rev-vdW-DF2//r2SCAN+rVV10 gives the reaction O-H* + Hf(OtBu)4 → O-Hf(OtBu)3* + tBuOH (Hf(OtBu)4 = tetrakis(tert-butoxo)hafnium) at a full inhibitor layer of bis(dimethylamino)dimethylsilane (bound by SiMe2(NMe2)2 + H* → SiC4H12N* + C2H7N; 1.7 per nm²) on non-crystalline HfO2 with 6.7 surface OH groups per square nanometer (1.19 nm² surface unit cell) (remark: not checked against measurements; a surface atom is drawn up, over an unknown barrier; one patch of a glass that a learned potential made) a final-state energy with products adsorbed, relative to reactants at infinite separation of 0.47 eV and a ΔE_rxn (separated reactants → separated products) of 0.76 eV.

binary-encounter-Bethe (BEB) theory on Hartree-Fock orbitals with an ωB97M-V threshold gives gaseous Si(OtBu)2 (name: bis(tert-butoxo)silicon) (remark: not checked against measurements) a peak electron-impact TICS of 26.2 Å² and an E(σ_max) for electron-impact ionization of 78 eV.

PBEsol on r2SCAN+rVV10 geometries gives a wurtzite-phase Al0.67Sc0.33N (0001) layer between two grounded Ti-terminated TiC (111) contacts (monodomain ordered-alloy ferroelectric (zigzag minority-cation chains) 8 cation layers thick, B1 TiC constrained to its in-plane lattice, abrupt interfaces) (remark: the same calculation in HSE06 missed its lab check; the electrode is strained by up to 7.1%; a band edge is near the Fermi level in r2SCAN+rVV10, so carriers may spill into the film) an electron Schottky barrier height with polarization pointing away from the interface of 0.48 eV, an electron Schottky barrier height with polarization pointing toward the interface of 0.11 eV, a hole Schottky barrier height with polarization pointing away from the interface of 2.24 eV and a p-type Schottky barrier with polarisation pointing towards the interface of 2.61 eV.

r2SCAN+rVV10 gives anatase TiO2 with 1 Al for Ti and 1 Sb for Ti in 16 formula units (lowest arrangement found, stress-free, space group Pmm2, the ideal anatase cell's axes a ≤ b) (remark: not checked against measurements; includes local shifts around the defects) a mean polar displacement Δ_Ti along a of 0.000 Å, a polar displacement parallel to b averaged over titanium sites of 0.000 Å, a polar displacement parallel to c averaged over titanium sites of 0.006 Å and an ionic polarisation using formal charges of 0.6 μC cm⁻².

r2SCAN gives an O atom (bonded to 3 In and 1 Zn at 2.04 to 2.20 Å) in a-InGaZnO (In:Ga:Zn = 4:2:3) (undefected host, quenched structure no. 1) (remark: such values missed their lab check; a learned potential made the glass; the sign means little, as η is near 1) a C_Q (e²qQ/h) of ¹⁷O of 2.29 MHz and an asymmetry ηQ of the quadrupole coupling tensor of 0.94.

ωB97M-V//ωB97X-D3(BJ) gives the gas-phase dissociative electron attachment e⁻ + AlMe(vinyl) → AlMe + C2H3⁻ (remark: not checked against measurements) a thermochemical threshold Eth(0 K) of 1.42 eV.

RPBE + defect scattering theory gives Ge_Si in NiSi (space group Pnma, orthorhombic) (remark: not checked against measurements) a direction-averaged residual resistivity per atomic percent in the dilute limit of 0.317 μΩ cm per at.%.

r2SCAN on r2SCAN+rVV10 geometries gives the adsorbed product of the step NH3 → NH2* + H* (NH3 dissociates at a bond to H) on clean Mo(110) surface (θ = 0.89 nm⁻²) (remark: the product may have lower forms) a work function after adsorption of 4.29 eV.